the aqueous cleavage of the Si-N bond of Si(OH)3-N(SiH3)2 (a cluster model of silicon nitride) by H3PO4 with H3O⁺, 3 further explicit waters, etchant at 1 mol/L, its parts already together, associative path
functional: ωB97M-V/C-PCM//B3LYP-D4
remark: this method missed its lab check
Gibbs energy of the reactant complex relative to the separated reactants (25 °C): 27.2 kJ/mol
Gibbs energy of the first transition state relative to the separated reactants (Si-O forms, 25 °C): 53.8 kJ/mol
Gibbs energy of the intermediate relative to the separated reactants (adduct, 25 °C): 30.0 kJ/mol
Gibbs energy of the second transition state relative to the separated reactants (Si-N breaks, 25 °C): 44.9 kJ/mol
Gibbs energy of the product complex relative to the separated reactants (25 °C): -15.3 kJ/mol

layered hexagonal ZnO alloyed with Mn (8.33% of the cation sublattice), flat layers imposed, zero stress, one Zn44Mn4O48 special quasirandom structure (SQS)
functional: r2SCAN+rVV10
mean Bader charge of Zn: 1.31 e
mean Bader charge of Mn: 1.47 e
mean Bader charge of O: -1.32 e

O interstitial in amorphous In-Ga-Zn-O (In:Ga:Zn = 1:1:4), site adopting a peroxide structure at charge 0, where one O sits 2.00 Å from Zn and 2.20 Å from In, and the other 1.97 and 1.99 Å from two Zn, electron chemical potential at the CBM, energies relative to ½O2
functional: DD-PBE0
remark: a learned potential made the glass; not checked against measurements, and a related check on crystals missed; a single hole may be bound too weakly; one site in one model; includes a lasting rearrangement of the glass; a lower form of another sort isn't counted
formation energy (charge -1): -0.36 eV

SiBr3I* → SiBr3* + I* on the Si-terminated Mo5Si3(110) surface
functional: harmonic transition-state theory on r2SCAN+rVV10//rev-vdW-DF2
remark: the same calculation in rev-vdW-DF2 missed its lab check on barriers; DFT didn't follow the whole path
log10 of the forward rate constant in s⁻¹ (200 °C): 10.6
log10 of the forward rate constant in s⁻¹ (300 °C): 11.0
log10 of the forward rate constant in s⁻¹ (400 °C): 11.2
log10 of the backward rate constant in s⁻¹ (300 °C, per site at unit coverages): -4.6
log10 of the reaction probability per collision from the gas (300 °C): -0.2

subsurface H_i below the stepped Ru(10-15) surface, 10 H* per cell, areal density 9.9 nm⁻², weakest-binding one moved to its minimum-energy site 2.15–4.3 Å under the surface, other H* staying adsorbed
functional: rev-vdW-DF2
largest displacement of a host atom (in the cell, from all its H atoms together): 0.12 Å
strain energy of the host lattice (in the cell, from all its H atoms together): 0.32 eV

cleavage of Ta(CH3)3Cl2* into Ta(CH2)(CH3)2Cl2* + H* on an Al3Ta(110) slab terminated by Al and pre-covered by 5.0 C2H5 per nm², in-plane cell area 1.4 nm²
functional: harmonic transition-state theory on RPBE//rev-vdW-DF2
remark: the layer rearranges into a higher form than its reference, and a lower one may exist; a lower path may have been missed; may be too fast, as any rise to the separated fragments isn't counted; the reactant is unbound in this method, so this means little
log10 of the forward rate constant in s⁻¹ (200 °C): -23.7
log10 of the forward rate constant in s⁻¹ (300 °C): -17.6
log10 of the forward rate constant in s⁻¹ (400 °C): -13.3

unsupported (111) nanosheet comprising 6 cationic layers of orthorhombic Pca21-Hf0.5Zr0.5O2, polar axis c, Hf and Zr in alternate planes, 1×2 cell, with 2 × (OH⁻ added on the positive face and H⁺ added on the negative face), doped with 1 Si for Hf per 91 Å² cell, dopants in the outermost cation layer at the polarization's negative face
functional: r2SCAN+rVV10
remark: not checked against measurements
mean change on doping in the bond vectors of cation layer 1 (counted from the polarization's positive face): 0.00 Å
mean change on doping in the bond vectors of cation layer 2 (counted from the polarization's positive face): 0.00 Å
mean change on doping in the bond vectors of cation layer 3 (counted from the polarization's positive face): 0.01 Å
mean change on doping in the bond vectors of cation layer 4 (counted from the polarization's positive face): 0.02 Å
mean change on doping in the bond vectors of cation layer 5 (counted from the polarization's positive face): 0.10 Å
mean change on doping in the bond vectors of cation layer 6 (counted from the polarization's positive face): 0.29 Å

monoclinic ZrO2 (001) surface without adsorbates, etch step *ZrBr2 + HBr(g) → *ZrBr2-Br + H (on 1 O), where Br is shared with Zr (HBr splitting its H-Br bond; once the site has reacted with 2 HBr), simulation cell of 1.07 nm²
functional: HSE06-D3(BJ)//r2SCAN+rVV10
remark: the surface is metastable, as it has a lower form
computed gap of the thin slab with its surface states (before the step): 4.12 eV
highest occupied level of the slab (before the step, relative to vacuum): -7.47 eV
lowest unoccupied level of the slab (before the step, relative to vacuum): -3.36 eV

the reaction Ti(CH3)2Cp2* → Ti(cyclo[CCHCHCHCH])(CH3)2(Cp)* + H* on Si-terminated C54-TiSi2(111) precovered with 13.2 H per nm², 1.82 nm² cell
functional: harmonic transition-state theory on optB88-vdW//rev-vdW-DF2
remark: the same calculation in rev-vdW-DF2 missed its lab check on clean surfaces' barriers; the surface itself rearranges; the layer rearranges into a lower form than its reference; the layer has a lower arrangement that the search missed; counts from the reactant's rearranged layer; the top may be too high, as its layer is in a higher form than the reactant's; the search may have missed a lower arrangement of the layer; may include a further rebuilding of the surface; may be too fast, as any rise to the separated fragments isn't counted
log10 of the forward rate constant in s⁻¹ (200 °C): -4.8
log10 of the forward rate constant in s⁻¹ (300 °C): -1.9
log10 of the forward rate constant in s⁻¹ (400 °C): 0.2

non-crystalline HfO2 carrying 6.7 OH per nm² of surface, N atom (in C12H29N3Ta; bonded to 2 C and Ta; one of 2 alike) of the adsorbed product of the step O-H* + Ta(NtBu)(NEt2)3 → O-Ta(NtBu)(NEt2)2* + HNEt2, θ = 0.84 nm⁻²
functional: r2SCAN+rVV10
remark: one small patch, and a learned potential made the glass; the product may have lower forms
shortest bond length N-C: 1.45 Å
longest bond length N-C: 1.46 Å
bond length N-Ta: 2.04 Å
height above the adsorbate-free surface's top heavy atom: 2.7 Å

Pd adatom on free-standing single-layer 1H-MoS2 under 4% biaxial tensile strain, with one S vacancy in the top face and one in the bottom face as close as possible, adatom binding site, substrate supercell of 79 atoms
functional: HSE06+rVV10 on r2SCAN+rVV10 geometries
highest filled level relative to the vacuum (on the atom's side): -6.01 eV
lowest empty level relative to the vacuum (on the atom's side): -4.90 eV

post-reactive complex in the gas-phase reaction of RuHCl(CO)3 with H2 to give RuH2(CO)3 and HCl, S = 0
functional: PBE0-D3(BJ)//ωB97X-D3(BJ)
remark: not checked against measurements
enthalpy at 298 K relative to the separated reactants: 30.1 kJ/mol

O vacancy with extra NH, near the a-La2O3/a-SiO2 interface, 1.8 Å into the a-La2O3 from interface 1
functional: HSE06
remark: one site in one model; the defect moves or rebonds away from this site; a lower structure may be missing; the passivant doesn't stay bonded at the defect; includes a wider rearrangement of the stack; an unsure charge correction; not checked against measurements
binding energy (positive if bound) relative to a free NH radical (charge +2 before and after): 2.19 eV
binding energy (positive if bound) relative to a free NH radical (Fermi level at the VBM of amorphous La2O3): 10.94 eV

amorphous In-Ga-Zn oxide (In:Ga:Zn = 1:3:6), O atom (bonded to 1 In, 1 Ga and 2 Zn; 2.90 Å from the defect) at an O vacancy holding two H (charge 0; as two H on metals; the missing O was bonded to 1 Ga and 3 Zn; nearest metals Ga at 1.6 Å, Zn at 2.1 Å, Zn at 2.2 Å, Zn at 2.7 Å and Zn at 3.4 Å)
functional: HSE06 on r2SCAN geometries
remark: such values missed their lab check; a learned potential made the glass
quadrupole coupling C_Q of ¹⁷O: -2.94 MHz

wurtzite-structure AlN with 6.25% cation-site occupancy by hafnium and 2.08% charge-compensating metal-site vacancies, ε = +1% (biaxial), (0001) film, Al44Hf3N48 SQS supercell, collective wurtzite-to-wurtzite inversion via the layered-hexagonal geometry
functional: HSE06 on r2SCAN+rVV10 geometries
remark: not checked against measurements
switching barrier: 285.3 meV per formula unit

ScF3(100) at its fivefold site, ligand transfer F* + Sn(acac)2 → acac* + SnF(acac), which hands acac to a top Sc atom (originally bonded to 5 F), surface area of 1.62 nm² per cell
functional: HSE06-D3(BJ)//r2SCAN+rVV10
remark: not checked against measurements
reaction energy (from the separated reactants to the adsorbed products, before desorption): -1.82 eV
reaction energy (from the separated reactants to the separated products, in the surface's lowest form found): -1.16 eV